FrAg3S2 (P-3m1) was studied in vdW-DF2 (remark: doubtful: it relaxed to a cell whose proportions differ from the given one's by over 8%), where its bulk modulus B0 equals 11 GPa.
Au2Ba (Cmmm, no. 65) was studied in HSE, where its Debye temperature ΘD from the average sound velocity equals 148.8 K.
Within HSE, PdS2O5 (C2/c) (-1.2% biaxial strain in the (010) plane) is found to have a computed min. direct gap of 2.312 eV.
SnS2 (R-3m) (+1.5% biaxial strain in the (10-10) plane) was studied in r2SCAN+D3(BJ), where its strain energy equals 2.433 meV/atom and its average of the two in-plane principal stresses (tension taken as positive) equals 1.169 GPa.
Experiment gives As2S3 (phase not stated) at ambient pressure a smallest direct gap of 2.9 eV (single crystal, optical absorption and reflectivity). Within rev-vdW-DF2, anorpiment (As2S3) (external pressure of 1 GPa) is found to have a computed min. direct gap of 1.669 eV.
In2GaTeSe2 (Cm) (-3% uniaxial strain along [100]) was studied in HSE06+D3, where its computed electronic band gap equals 1.34 eV.
Within DFT-LDA, NiHfGeSi (P4/nmm, no. 129) is found to have a near-Fermi-level density of states (DOS, window half-width ≈ 0.2 eV) of 0.541 states/eV per atom.
SnGa2BaO6 (P4/mmm, no. 123) was studied in optB88-vdW, where its near-Fermi-level density of states (DOS, window half-width ≈ 0.2 eV) equals 0.395 states/eV per atom.
Ru3Pt2PdNi6 (Pmm2) was studied in GGA-PBEsol, where its near-Fermi-level density of states (DOS, window half-width ≈ 0.4 eV) equals 1.683 states/eV per atom.
Within MS-PBEl, ZnTi3 (I4/mmm, no. 139) is found to have a near-Fermi-level density of states (DOS, window half-width ≈ 0.2 eV) of 0.990 states/eV per atom and a mean magnitude of the group velocity on the Fermi surface of 2.129 10⁵ m/s.
Al5CoNi2 (Imm2, no. 44) was studied in BEEF-vdW, where its near-Fermi-level density of states (DOS, window half-width ≈ 0.2 eV) equals 0.373 states/eV per atom.
AlNb2TiC2 (P6_3/mmc, no. 194) was studied in HSE, where its volume per atom equals 12.9 Å3/atom.
Within TPSS, CdSnMg2Se4 (C2/m, no. 12) (remark: doubtful: it includes the strain energy of another functional's geometry) is found to have a formation energy per atom of -0.91 eV per atom.
Within HSE06+BSE, hexagonal Gd2O3 ((10-10) in-plane biaxial strain of +0.5%) (remark: doubtful) is found to have a binding energy of the first direct exciton of 0.782 eV.
Within HSE, Au3Co3Fe (Cm, no. 8) is found to have a computed electronic band gap of 0.00 eV.
Within HSE06+D3, C7H4F2Se (P2_1/m, no. 11) (external pressure of 1 GPa) is found to have a lowest Γ-point phonon frequency excluding acoustic modes (imaginary reported as negative) of 19.48 1/cm.
Within EAM (force field), AlMo7 (Fm-3m, no. 225) is found to have a lowest Γ-point phonon frequency excluding acoustic modes (imaginary reported as negative) of 89.71 1/cm.
Within r²SCAN, PtCuNb16 (Cmmm, no. 65) ((010) in-plane biaxial strain of +2.4%) is found to have a unit cell dimension a of 10.17 angstrom, a b of 13.40 angstrom, a c of 4.708 angstrom, a density of 9.034 g/cm^3, an average nearest-neighbor distance ⟨dNN⟩ of 2.770 angstrom and a shortest Pt–X distance (X in the first shell) of 2.801 angstrom.
Within GGA-PBEsol, SnAuZr (P-6m2, no. 187) is found to have a formation energy per atom of -0.51 eV per atom.
Within WC, CaSrS2O8 (R-3, no. 148) (-1.6% uniaxial deformation along [0001]) is found to have an effective mass of electrons of 0.50 m₀.
NiZrAs (Cmcm, no. 63) ((001) in-plane biaxial strain of +0.8%) was studied in rev-vdW-DF2, where its near-Fermi-level density of states (DOS, window half-width ≈ 0.2 eV) equals 0.872 states/eV per atom, its strain energy equals 1.198 meV/atom and its average of the two in-plane principal stresses (tension taken as positive) equals 1.317 GPa.
Sc5Sb4S (Immm, no. 71) (-1.6% uniaxial deformation along [010]) was studied in r²SCAN, where its unit cell dimension a equals 4.056 angstrom, its b equals 5.705 angstrom, its c equals 20.50 angstrom, its density equals 5.208 g/cm^3, its average nearest-neighbor distance ⟨dNN⟩ equals 2.822 angstrom and its shortest Sb–X distance (X in the first shell) equals 2.857 angstrom.
Within r2SCAN+D3(BJ), C20H16Br2 (P-1, no. 2) (remark: doubtful) is found to have an effective mass of electrons of 1.54 m₀.
BaSb5O8 (P4/m, no. 83) was studied in r²SCAN, where its formation energy per atom equals -1.36 eV per atom.